DFT results

PBE0-D3(BJ) on r²SCAN+rVV10 geometries gives one Ar atom in CaMgSi2O6 glass (guest in the most stable position of one cell, its centre 2.59 Å from the nearest atom of the empty glass, nearest guest–host pair Ar–O at 2.83 Å) (remark: not checked against measurements; a learned potential made the glass) a solution energy (from the free gas, negative if bound) of 0.34 eV.
r2SCAN meta-GGA gives an O atom (bonded to 2 In and 2 Zn; 3.71 Å from the defect) at an O vacancy with one H 2.7 Å away (charge -1; as H on metal; the missing O was bonded to 1 In and 2 Zn; the metals nearest to the vacant site are Zn at 1.2 Å, Zn at 1.8 Å, In at 2.3 Å, Ga at 2.9 Å and Ga at 2.9 Å) in amorphous InGaZnO4 (remark: not checked against measurements; a learned potential made the glass; metals trap two of the electrons, and in HSE06 such forms are almost never as stable as charge +1; without the cell's charged background, about 0.2 eV higher per unit of positive charge; with the core hole its sign may differ) an initial-state O 1s binding-energy shift (relative to its element's mean in the defect-free film) of -0.25 eV and an initial-state O 1s binding-energy shift (relative to the same atom without the defect) of -0.01 eV.
rev-vdW-DF2 gives solid Fe(C5H4Cl)2 (C5H4Cl has SMILES Clc1cc[cH-]c1) (molecular solid, C2/c, 2 f.u. per primitive cell) (remark: this method missed its lab check on differences between like compounds; melting and decomposition are ignored; this method overstates metal-organics' vapor pressures, on average over tenfold; this functional's sublimation energies depend on the pseudopotentials) a log10 of the vapor pressure in Pa (25 °C) of -0.8, a log10 of the vapor pressure in Pa (50 °C) of 0.5, a log10 of the vapor pressure in Pa (100 °C) of 2.5, a log10 of the vapor pressure in Pa (150 °C) of 4.1 and a sublimation temperature at a vapor pressure of 1 Torr of 362 K.
PBE0-D3(BJ)/SMD//B3LYP-D4 predicts that wet etching of the Si-O bond of SiF3-OAl(OH)3⁻ by HF2⁻ (cluster model of a silicate of Al) (3 extra explicit H2O, [etchant] = 1 M, associative pathway) (remark: this method missed its lab check; continuum solvation is poor at so high a charge; another path, with a much lower barrier, may be taken instead; the metal has fewer neighbors than in many solids, so may react far more easily than its film; the metal may hold too few waters; forms with a further bridge, which can be much lower, were left out) has a Gibbs energy barrier at 25 °C (largest rise from the reactants or any minimum reached first) of 37.6 kJ/mol and a log10 of the Eyring rate per bond in s⁻¹ (25 °C, 1 mol/L of etchant) of 6.2.
r²SCAN+rVV10 predicts that the short-circuited CoSi2/o-Hf0.5Zr0.5O2/CoSi2 heterostructure (polar Pca2_1 phase, Si-terminated electrodes, all layers (001)-oriented) (8 cation planes thick, ordered alloy, fluorite-type CoSi2 strained to fit the film, abrupt single-domain model, polarization counted from cubic fluorite, with 1/2 F added for each outermost cation at its top interface, polarized away from the top interface, planes counted from the interface that the polarization points away from) (remark: not checked against measurements; the electrode is strained by up to 5.1%; an electrode reconstructed) has a density of states at the Fermi level in cation plane 1 of 0.016 per eV per cation, a density of states at the Fermi level in cation plane 2 of 0.00063 per eV per cation, a density of states at the Fermi level in cation plane 3 of 4.7e-05 per eV per cation, a density of states at the Fermi level in cation plane 4 of 5.7e-06 per eV per cation, a density of states at the Fermi level in cation plane 5 of 3e-05 per eV per cation and a density of states at the Fermi level in cation plane 6 of 0.00042 per eV per cation.
optB88-vdW on rev-vdW-DF2 geometries predicts that an ordered monolayer of the aminosilane C22H49NSi (O-H* + R-SiMe2(NMe2) → O-SiMe2R* + HNMe2, R = octadecyl) on Si(111), with one OH on each top Si atom (2-molecule cell, 3.13 molecules/nm²) (remark: not checked against measurements) has a reaction energy per molecule (from the uncoated surface and the gas, negative if favourable) of -2.45 eV.
r²SCAN ΔSCF on HSE06+D3(BJ) geometries predicts that a Hf atom (bonded to 5 O at 1.92 to 2.19 Å; 2.5 Å from the defect's centre; 6.7 Å into the amorphous HfO2 from the interface) at an O vacancy (charge +2; 5.2 Å into the amorphous HfO2 from the interface) in a stack of amorphous HfO2 on monolayer WS2 (remark: atoms' shifts narrowly missed their lab check; one small model of the interface; includes a wider rearrangement of the stack; the frozen core made Hf's shifts 21% too large in test molecules) has a core-level Hf 4f binding-energy shift (relative to the mean line inside the amorphous HfO2 without the defect) of 0.74 eV.
r2SCAN meta-GGA predicts that N_O-H_i in hexagonal GeO2 (most favourable atomic arrangement for each defect charge) (remark: not checked against measurements) has a relaxation volume (charge 0) of 4.2 Å³, a slope of the formation energy with tensile biaxial strain in the (001) plane (charge 0) of -15 meV/%, a slope of the formation energy with tensile strain under uniaxial stress along [100] (charge 0, minimum over orientations) of -24 meV/% and a slope of the formation energy with tensile strain under uniaxial stress along [100] (charge 0, maximum over orientations) of 4 meV/%.
r²SCAN+rVV10 gives a C atom (bonded to 3 H and N; one of 2 alike) of intact adsorbed SiMe3(NMe2) on adsorbate-free Pt (111) facet (at a coverage of 0.94/nm²) a shortest bond length C-H of 1.09 Å, a longest bond length C-H of 1.10 Å, a bond length C-N of 1.49 Å and a height above the adsorbate-free surface's top heavy atom of 2.9 Å.
RPBE + harmonic transition-state theory on rescaled rev-vdW-DF2 geometries and vibrations predicts that inward diffusion of F at the Al/Ru-terminated RuAl(110) surface (the most weakly bound atom of an adsorbed layer of 5.3 F atoms/nm² (4 per cell), with the others left on the surface, from its most stable site on the surface to that up to 2.15 Å deep) (remark: not checked against measurements) has a log10 of the rate constant in s⁻¹ (200 °C) of -32.7, a log10 of the rate constant in s⁻¹ (300 °C) of -24.9 and a log10 of the rate constant in s⁻¹ (400 °C) of -19.4.
DD-PBE0 on HSE06 geometries gives Mo on Sn's site in rutile SnO2 in P42/mnm (charge 0, spin 1, about C2h symmetry, nucleus: Sn with 6 O at 2.06 to 2.08 Å, 3.2 Å from the atom with the most spin, mean of 2 alike) a net spin on the atom (in its Voronoi cell) of 0.014 electrons.
RPBE//rev-vdW-DF2 predicts that Ru(PF3)5 on NH-precovered Ru(0001) (5.7 NH/nm²) (1.59 nm² surface supercell) (remark: the same calculation in rev-vdW-DF2 missed its lab check on clean surfaces) has an adsorption energy (negative if bound) of 0.39 eV and a change in adsorption energy from the clean surface (positive if weaker) of -0.03 eV.
r2SCAN meta-GGA predicts that an O atom (neighbours Zn at 1.99 Å (which has 4 O), Zn at 2.02 Å (5 O), In at 2.09 Å (5 O), In at 2.11 Å (6 O); 2.61 Å from the defect) at an O vacancy holding one H (charge +1; as H on metal; the missing O was bonded to 1 In and 2 Ga; nearest metals Ga at 1.6 Å, Ga at 2.8 Å, In at 2.8 Å, In at 2.9 Å and Zn at 3.2 Å) in amorphous indium gallium zinc oxide with an atomic ratio of In:Ga:Zn = 1:2:1 (remark: not checked against measurements; a learned potential made the glass; without the cell's charged background, about 0.2 eV higher per unit of positive charge; with the core hole its sign may differ) has an initial-state O 1s binding-energy shift (relative to its element's mean in the defect-free film) of -0.23 eV and an initial-state O 1s binding-energy shift (relative to the same atom without the defect) of 0.22 eV.
HSE06 hybrid DFT gives Ga_Al-Hf_Al in theta-Al2O3 (charge 0, spin 1/2, on the Al site with 4 O at a mean 1.77 Å and the Al site with 6 O at a mean 1.93 Å, about C1 symmetry, nucleus: O with 2 Al at 1.77 to 1.83 Å and 1 Hf at 2.03 Å, 2.03 Å from the atom with the most spin) (remark: this charge is never the stable one) a net p spin on the atom (in its PAW sphere) of 0.025 electrons.
HSE06-D3(BJ)//r²SCAN+rVV10 gives the etch step (*O)SiF3 + CF4(g) → *OCF3 + SiF4(g) (CF4 breaking the last Si-O back bond; once the site has reacted with 1 HF) on α-quartz SiO2(0001) with 9.7 F per nm² (1.44 nm² cell) (remark: r2SCAN+rVV10 missed its lab check on barriers) an activation barrier (from the adsorbed state) of 4.66 eV, a transition-state energy (relative to the separated reactants) of 4.53 eV, a reverse barrier (from the adsorbed products) of 4.51 eV and an overall barrier (largest rise from any state to a later one, desorption included) of 4.66 eV.
r²SCAN-D4//ωB97X-D3(BJ) gives the gas-phase dissociative ionization e⁻ + MnCp(CO)2(CNMe) → MnCp(CO)2⁺ + CNMe + 2 e⁻ (CNMe: methyl isocyanide) (remark: the double hybrid and the other functionals disagree; a ground state's spin is unsure) a thermochemical threshold energy at 0 K of 9.47 eV.
r²SCAN+rVV10 on rev-vdW-DF2 geometries gives an ordered monolayer of the amine C6H7N (R-NH2 → RNH2*, R = phenyl) on bare Cu(100) (3.94 molecules per nm², 2 per cell) (remark: not checked against measurements) a work function of the uncoated surface of 4.66 eV.
RPBE//r²SCAN+rVV10 predicts that the etch step (*N)2(*NH)SiF + H2O(g) → (*N)2SiF(OH)···*NH2 (H2O adding across the Si-N back bond (to *NH)) on a-Si3N4 with coverages of 4.3 nm⁻² for F and 4.3 nm⁻² for NH (Si centre, starting bond lengths Si–F 1.59 Å, Si–N 1.69, 1.80 and 1.84 Å, surface area per cell 1.16 nm²) (remark: not checked against measurements; its edge-sharing tetrahedra may be unusually reactive; one patch of a glass that a learned potential made; one site of one small amorphous model; other bonds change too; the surface is metastable, as it has a lower form) has a reaction energy (from the separated reactants to the product) of -2.21 eV.
r²SCAN with semicore states predicts that a Zn atom (bonded to 4 O at 1.97 to 2.00 Å) in amorphous In-Zn oxide (In:Zn = 1:2) (defect-free, quenched sample 5) (remark: such values missed their lab check; a learned potential made the glass) has a quadrupole coupling C_Q of ⁶⁷Zn of 17.3 MHz.
r2SCAN meta-GGA gives Ge at the coincidence interface of Mo(110) with Ti-terminated TiN(111) (one solute atom per 0.98 nm², matched at 14:13 surface cells, rotated by 0.8°, TiN strained by 0.2% and -2.7%) (remark: this method missed its lab check; an idealized interface, with no sites tried inside the TiN) a Rice-Wang change in the work of separation per solute atom (negative if embrittling) (solute on the TiN fracture surface) of -0.25 eV and a change in the work of separation per area (solute on the TiN fracture surface) of -0.04 J/m².
rev-vdW-DF2 gives ZrCp2Cl2 adsorbed on Si-terminated ZrSi2(021) (axes c < a < b) (remark: this method missed its lab check on binding energies) a harmonic free energy of adsorption at 10 Pa (200 °C) of 0.32 eV, a harmonic free energy of adsorption at 10 Pa (300 °C) of 0.61 eV and a harmonic free energy of adsorption at 10 Pa (400 °C) of 0.89 eV.
LAK on r²SCAN geometries predicts that an O atom (bonded to 2 In, 1 Ga and 1 Zn; 3.94 Å from the defect) at interstitial H (charge -1; as H on metal; nearest metals In at 1.8 Å, Zn at 1.9 Å, Ga at 2.7 Å, Zn at 2.8 Å and In at 3.6 Å) in amorphous indium gallium zinc oxide with an atomic ratio of In:Ga:Zn = 2:1:2 (remark: such values missed their lab check; a learned potential made the glass; usually not the lowest form at this charge; includes a lasting rearrangement of the glass) has a quadrupole coupling C_Q of ¹⁷O of 2.40 MHz.
r²SCAN on r²SCAN+rVV10 geometries predicts that a surface Cu atom (bonded to O, and to Cl of the adsorbate; 0.7 Å below the adsorbate-free surface's top heavy atom) beside reacted SiH2Cl2 (split into ClH2Si (on Cu and O) and Cl (on Cu)) on bare Cu2O(111) (coverage 0.81 per nm²) (remark: another termination may be more stable; the surface is metastable, as it has a lower form; includes a rearrangement of the slab; other products may be lower) has a Bader charge of Cu (ground state) of 0.50 e and a Bader charge of Cu (with the core hole, counting its charge) of 1.05 e.
r²SCAN+rVV10 predicts that AlN, layered hexagonal, buckling suppressed by constraint, cation-site dopants Ca (4.17%) and Sn (4.17%) (stress-free, Al44Ca2Sn2N48 SQS supercell, one configuration) has a mean Bader charge of Al of 2.52 e, a mean Bader charge of Ca of 1.38 e, a mean Bader charge of Sn of 2.17 e and a mean Bader charge of N of -2.46 e.